Within DFT (r2SCAN), Dy₅Zn₃ (001) in P4/mmm, #123 is found to have a surface energy of 1.01 J/m².

SrAg₉Ga₂ (001) in I4₁/amd, #141 was studied in DFT (r2SCAN), where its surface energy equals 0.90 J/m².